Computed values

Calculations on a neutral sodium vacancy defect (VNa) (site 1 of 2) in Na₂LiRhCl₆ (R3, #146) (30-atom host supercell) with PBEsol+DMFT yield a largest lasting magnetic moment of any d shell in the paramagnetic regime of 0.000 μB and a highest instantaneous on-site magnetic moment of the d electrons of 1.101 μB.
Calculations on W2Al (P-3m1) with GGA-PBEsol yield a K0 of 244 GPa.
With r²SCAN, we obtain for a neutral Ca-on-Mn antisite in Ca2MnWN4 (Pmn21) (32-atom cell) a net spin magnetisation per cell of 5 μB and a largest atomic spin magnetic moment of 3.991 μB.
With MACE-MPA-0 (machine-learned potential), we obtain for HfNiAuAl (P3̄m1, #164) a second-order elastic constant C44 of 66.79 GPa, a polycrystalline Poisson's ratio ν (Hill average) of 0.323, a longitudinal sound speed in the polycrystalline material of 4.531 km/s, a polycrystalline transverse sound velocity of 2.316 km/s and a Debye temperature from elastic constants of 303.9 K.
With HSE, we obtain for the (112̄0) surface of LaPdAs (P6₃/mmc, #194) (6.5 Å slab) (remark: doubtful: this k-mesh is coarse for a metal) an electron affinity of 3.45 eV.
With r²SCAN, we obtain for Pb substituting for Al in La5Pd2Al (Fmmm) (1 in 4) a density of states N(E) averaged over approximately EF ± 0.4 eV of 1.081 states/eV per atom.
With BLYP, we obtain for the (100) surface of Ni₂AuZn (I4̄m2, #119) (5.6 Å slab) (remark: doubtful: it includes the strain energy of another functional's geometry) a specific surface energy of 1.24 J/m2.
Calculations on Pd2AsTe (P21/c) with PET-OMat-S (machine-learned potential) yield a minimum optical phonon frequency ω_min at the Γ point (imaginary modes negative) of 49.11 cm^-1.
Calculations on RuSn₂ (I4/mcm, #140) with r²SCAN yield a density of states N(E) averaged over approximately EF ± 0.4 eV of 0.633 states/eV per atom.
Calculations on tungsten substituting for aluminum (WAl) in manganese aluminum (Pm3̄m, #221) (with 12.5% tungsten) with PBEsol+DMFT yield a largest lasting magnetic moment of any d shell in the paramagnetic regime of 2.276 μB and a highest instantaneous on-site magnetic moment of the d electrons of 2.815 μB.
With r²SCAN, we obtain for the (100) surface of TiCo₃ (I4/mmm, #139) (5.3 Å slab) (remark: doubtful) a net spin moment of 0.94 μ_B/atom.
Calculations on Co₃Pd (P4/mmm, #123) with BEEF-vdW yield a density of states N(E) averaged over approximately EF ± 0.4 eV of 1.143 states/eV per atom, a DOS spin polarization near EF of -73.21 % and a largest atomic spin magnetic moment of 1.799 μB.
Calculations on the (100) surface of α-sodium monouranate (8.5 Å slab) with HSE yield an electron affinity of 3.13 eV.
With HSE, we obtain for a neutral Mg-on-Y antisite in MgY2AlN (P4/mmm) (40-atom cell, from the pure elements) (remark: doubtful: it includes the strain energy of another functional's geometry) an E_form of 1.67 eV.
Calculations on C substituting for B (9-fold site) in ZrNbB2 (C2) (1 in 14) with r²SCAN+SOC yield a substitution energy E_sub of 0.93 eV.
Calculations on Ag₂InBS₄ (I4̄, #82) with HSE yield an average volume per atom of 20.3 Å^3/atom.